r2SCAN+rVV10 gives Mg4SnO5 (Cmcm) an E_form of -2.56 eV atom⁻¹.
r2SCAN meta-GGA predicts that BaPt2O5 (C2/m) has an E_form of -1.36 eV atom⁻¹.
r2SCAN meta-GGA gives rhombohedral TaNi4CuZn3Ga (R3m) an E_form of -0.25 eV atom⁻¹.
r2SCAN+rVV10 predicts that rhombohedral Hg4InAsSe4 (R3m) has an E_form of -0.23 eV atom⁻¹.
r2SCAN+rVV10 gives VPS3 (C2/m) an E_form of -0.79 eV atom⁻¹.
r2SCAN meta-GGA predicts that tetragonal TaFe3C (P4/mmm) has an E_form of -0.17 eV atom⁻¹.
r2SCAN meta-GGA predicts that trigonal MnPd5Pt3 (P31m) has an E_form of -0.21 eV atom⁻¹.
r2SCAN meta-GGA gives tetragonal YNbCo (P4/nmm) an E_form of -0.03 eV atom⁻¹.
r2SCAN meta-GGA predicts that hexagonal Sr3WP4 (P63) has an E_form of -0.90 eV atom⁻¹.
r2SCAN meta-GGA gives triclinic Na2W4O13 (P-1) an E_form of -2.27 eV atom⁻¹.
r2SCAN+rVV10 gives trigonal GaCrMoTe4 (P3) an E_form of -0.31 eV atom⁻¹.
r2SCAN meta-GGA predicts that ThRu3B2 (P6/mmm) has an E_form of -0.55 eV atom⁻¹.